Computed values

stepped Rh(100) surface with a single Fe adatom at a close-packed step by transition-state theory on r2SCAN+rVV10 with PBEsol's prefactor (remark: this method missed its lab check on barriers; the program warned about an electronic state; the slab's magnetism may be an artefact) => adatom jump rate per path on the terrace at 25 °C 0.00024 s⁻¹, adatom jump rate per path on the terrace at 100 °C 0.43 s⁻¹, adatom jump rate per path on the terrace at 250 °C 2200 s⁻¹, adatom jump rate per path on the terrace at 400 °C 250000 s⁻¹
stepped Ag(100) surface with a single Zn adatom at a close-packed step by transition-state theory on PBEsol with r2SCAN+rVV10's prefactor (remark: the same calculation in r2SCAN+rVV10 missed its lab check on barriers) => adatom jump rate per path on the terrace at 25 °C 220000 s⁻¹, adatom jump rate per path on the terrace at 100 °C 6.4e+06 s⁻¹, adatom jump rate per path on the terrace at 250 °C 3e+08 s⁻¹, adatom jump rate per path on the terrace at 400 °C 2.5e+09 s⁻¹
isolated Pt adatom at the A-type step (square microfacet) of Ni(111) by transition-state theory on RPBE (remark: the same calculation in r2SCAN+rVV10 missed its lab check on barriers; only a scale, as the barrier is under 3 kT) => adatom jump rate per path on the terrace at 100 °C 1.1e+11 s⁻¹, adatom jump rate per path on the terrace at 250 °C 2.3e+11 s⁻¹, adatom jump rate per path on the terrace at 400 °C 3.5e+11 s⁻¹
isolated Rh adatom at the A-type step (square microfacet) of Pd(111) by transition-state theory on PBEsol (remark: the same calculation in r2SCAN+rVV10 missed its lab check on barriers; the adatom is metastable, as it's lower once it enters or rearranges the surface) => adatom jump rate per path on the terrace at 25 °C 9.4e+10 s⁻¹